First-principles data

Within hybrid DFT (HSE06), BiSbS3 (C2, No. 5) (+3.6% biaxial (100) strain at constant perpendicular cell length) is found to have a calculated band gap of 1.92 eV.